Simulation summary

## BaMg2P2(0001)/molybdenum diselenide (0001) junction
r2SCAN+rVV10 with HSE06 band edges results
valence-band offset (BaMg2P2 minus MoSe2): 0.663 eV
conduction-band offset (BaMg2P2 minus MoSe2): 1.02 eV

## silver phosphate (100)/magnesium oxide (100) junction
r2SCAN+rVV10 with HSE06 band edges results
valence-band offset (Ag3PO4 minus MgO): 0.265 eV
conduction-band offset (Ag3PO4 minus MgO): -4.66 eV

## P-4m2 Ga2AsP(100) [zincblende (110)] on Amm2 BaTiO3(010)
r2SCAN+rVV10 with HSE06 band edges results
valence-band offset (Ga2AsP minus BaTiO3): 3.45 eV
conduction-band offset (Ga2AsP minus BaTiO3): 1.70 eV

## Pm-3m CsPbF3(100) on Fm-3m RbBr(100)
r2SCAN+rVV10 with HSE06 band edges results
valence-band offset (CsPbF3 minus RbBr): 1.55 eV
conduction-band offset (CsPbF3 minus RbBr): -1.04 eV

## Fm-3m Xe(110) on Cmcm KCuO2(110)
r2SCAN+rVV10 with HSE06 band edges results
valence-band offset (Xe minus KCuO2): -2.63 eV
conduction-band offset (Xe minus KCuO2): 1.40 eV

## dicalcium stannide (001)/Si3Ge(110) [diamond structure (100)] junction
r2SCAN+rVV10 with HSE06 band edges results
valence-band offset (Ca2Sn minus Si3Ge): 0.333 eV
conduction-band offset (Ca2Sn minus Si3Ge): -0.112 eV

## R-3m YOF(0001) on P-3m1 SnSe2(0001)
r2SCAN+rVV10 with HSE06 band edges results
valence-band offset (YOF minus SnSe2): -0.775 eV
conduction-band offset (YOF minus SnSe2): 4.62 eV

## NaInSe2(01-12)/Sm2O2Te(102) junction, coincidence cell 2
r2SCAN+rVV10 with HSE06 band edges results
remark: 4f levels left out
valence-band offset (NaInSe2 minus Sm2O2Te): -1.50 eV
conduction-band offset (NaInSe2 minus Sm2O2Te): -1.74 eV